When diffusion of interstitial Zn in wurtzite BeO (path: the lowest for long-range travel within one plane, charge 0) is calculated with r²SCAN (remark: a rival form or path lies close; it may have changed its form; not checked against measurements), the migration barrier at -2% biaxial strain in the (001) plane is 1.320 eV.